Computed values

Calculations on substitutional silicon on the antimony site (Si(Sb)) (site 2 of 4) in Ga3Al3As2Sb4 [#1] (1/8 substitution) with MACE-MPA-0+D3(BJ) (machine-learned potential) yield a ΔE_sub of 0.67 eV.
With PBE+D3(BJ), we obtain for substitutional antimony on the tellurium site (Sb(Te)) in Ga2TeSe [#187] (1/8 substitution) a ΔE_sub of 1.18 eV.
Calculations on Zr substituting for Ta (3-fold site) in TaN [P-62m] (1 in 18) with PET-OMAD-S (machine-learned potential) yield a ΔE_sub of -0.62 eV.
Calculations on P substituting for As (site 2 of 4) in Ga3Al2As4Sb [Cm] (1 in 12) with DFT-PBEsol yield a ΔE_sub of -0.10 eV.
Calculations on substitutional molybdenum on the titanium site (Mo(Ti)) in Ti2HfCN2 [#164] (1/8 substitution) with DFT-PBE (remark: doubtful: it includes the strain energy of another functional's geometry) yield a ΔE_sub of 2.17 eV.
Calculations on substitutional bismuth on the tin site (Bi(Sn)) in MgSnSb2 [#160] (1/7 substitution) with MS2 (remark: doubtful: it includes the strain energy of another functional's geometry) yield a ΔE_sub of 0.59 eV.
With DFT-PBEsol, we obtain for substitutional bismuth on the germanium site (Bi(Ge)) in GeS (germanium monosulfide) [#160] (biaxial ε∥ = -3% on (0001), doping level 1/16) (remark: doubtful: it relaxed to a cell whose proportions differ from the given one's by over 8%) a ΔE_sub of 0.56 eV.
With vdW-DF2, we obtain for substitutional antimony on the tin site (Sb(Sn)) in SnGe2Te3 [#8] (1/4 substitution) (remark: doubtful: it includes the strain energy of another functional's geometry) a ΔE_sub of 1.47 eV.
With DFT (LDA), we obtain for substitutional barium on the yttrium site (Ba(Y)) in LaYO3 (lanthanum yttrium oxide) [#155] (1/6 substitution) (remark: doubtful: it includes the strain energy of another functional's geometry) a ΔE_sub of 4.35 eV.
With PBE+D3, we obtain for substitutional zinc on the aluminum site (Zn(Al)) in Ga3AlSb2As2 [#115] (1/4 substitution) (remark: doubtful: it includes the strain energy of another functional's geometry) a ΔE_sub of 0.36 eV.
Calculations on substitutional chlorine on the sulfur site (Cl(S)) in ZrHfS2Se2 [#164] (1/8 substitution) with PET-OMat-S+D3(BJ) (machine-learned potential) yield a ΔE_sub of -0.49 eV.
With DFT (r2SCAN), we obtain for substitutional molybdenum on the iron site (Mo(Fe)) (site 3 of 3) in Fe7Ru [#187] (1/21 substitution) (remark: doubtful: the cells may be in different spin or electronic states, so their differences needn't come from the stated change) a ΔE_sub of -0.68 eV.
With DFT-PBE, we obtain for substitutional chlorine on the carbon site (Cl(C)) (next to 1 Nb and 5 Ta) in Ta3NbC4 [#65] (1/16 substitution) a ΔE_sub of 3.13 eV.
Calculations on substitutional magnesium on the sodium site (Mg(Na)) in NaLiNb2O6 [#146] (1/4 substitution) with DFT-PBE yield a ΔE_sub of -0.24 eV.
Calculations on substitutional germanium on the antimony site (Ge(Sb)) in K5CuSb2 [#166] (+1.2% biaxial strain in the (0001) plane (indexed on the ordered cell), 1 in 8) with DFT-PBEsol yield a ΔE_sub of 1.84 eV.
Calculations on Pt substituting for Ru in MgRuSn4 [I4/mcm] (1 in 4) with DFT-PBE yield a ΔE_sub of 0.09 eV.